Computed values

Calculations on Sr2InBi5 [I4/mmm] (started as I4/mmm) with r2SCAN+SOC yield a formation energy of -0.5 eV per atom.
With r2SCAN+D3(BJ), we obtain for C4H5BrClN3 [P-1] (+1.5% biaxial strain in the (001) plane) an energy relative to the unstrained cell of 0.331 meV/atom and a mean in-plane stress, positive in tension of 0.307 GPa.
Calculations on Co5Cu [P2/m] (+1.5% biaxial strain in the (010) plane) with GGA-PBEsol yield a density of states within about 0.2 eV of the Fermi level of 1.070 states/eV per atom, a spin polarisation near the Fermi level of -70.39 %, a largest spin moment on one atom of 1.628 μB and a mean in-plane stress, positive in tension of 5.887 GPa.
Calculations on ZnRhTe [F-43m] (on the lattice of MnRhTe) with PBEsol+DMFT yield a calculated band gap of 0.0 eV.